Simulation summary

Compound	Space group	Functional	Result
orthorhombic Pd5Ga	Cmmm	DFT-r2SCAN	calculated energy gap 0.00 eV
Ba2As3	P21/c	r2SCAN+rVV10	hull distance 7 meV/atom; crystal binding energy relative to isolated atoms 3.87 eV/atom; density ρ 5.39 g/cc
monoclinic IrO2F	Cc	DFT-r2SCAN	46 component of the elastic stiffness tensor in Voigt notation -41.5 GPa
monoclinic Li3CmI6	C2	r2SCAN+rVV10	net magnetic moment 7 μB per formula unit; saturation magnetization 0.24 T
orthorhombic Sc5Ir6Zn	Immm	DFT-r2SCAN	bare conduction-electron plasma energy Ep 4.99 eV; lowest principal unscreened plasma frequency 4.85 eV; energy of the lowest plasmon mode 13.12 eV; Q_LSP (−ε′/ε″) at 633 nm 0.49; solar energy absorption of an opaque layer 39 %; visible light transmittance of a 10 nm film 36 %
B2 TiPt	Pm-3m	DFT-r2SCAN	calculated energy gap 0.00 eV
monoclinic Sr2YPaP4	P2/m	r2SCAN+rVV10	nearest-neighbour Pa–P distance 2.75 angstrom; nearest-neighbour Y–P distance 2.85 angstrom; nearest-neighbour Sr–P distance 3.04 angstrom
Sc3CuGa3Ge2	P-62m	DFT-r2SCAN	volume 17.1 A^3/atom
Li-natrolite (Li2Al2Si3O10·2H2O)	-	DFT-r2SCAN	electron density-of-states effective mass 0.54 m_e; effective DOS Nc (T = 300 K) 9.9e+18 cm^-3; energy distance from the lowest conduction band to the next 1.63 eV; effective mass of holes 5.3 m_e; density of states effective mass of holes 11 m_e; effective density of states in the valence band at 300 K 9.4e+20 cm^-3
trigonal Li2PuI6	P-31m	DFT-HSE06	calculated Eg (direct) 1.41 eV
C4H8ErNO8	P21	r2SCAN+rVV10	mh* along b 4.8 m_e; hole effective mass along the c axis 11 m_e
cubic Zr2IrCu	Fm-3m	DFT-r2SCAN	calculated band gap including spin-orbit coupling 0.00 eV
rhombohedral Ag2PbSnCl6	R3	r2SCAN+rVV10	m* of holes parallel to the (001) plane 2.7 m_e; hole effective mass along the c axis 2.2 m_e
ScCu2Zn4	I4/mmm	DFT-r2SCAN	reflectivity at 450 nm 51 %; reflectivity at 550 nm 54 %; reflectivity at 633 nm 58 %; reflectivity at 650 nm 58 %
cubic TaV2Ru	F-43m	DFT-r2SCAN	Drude plasma frequency 4.92 eV; square root of the mean-square Fermi velocity 5.02 ×10⁵ m/s; λ × ρ0 10.9 ×10⁻¹⁶ Ω m²; transport spin polarisation -46 %
Na3RhH4	Cmcm	DFT-r2SCAN	enthalpy of formation -0.34 eV/atom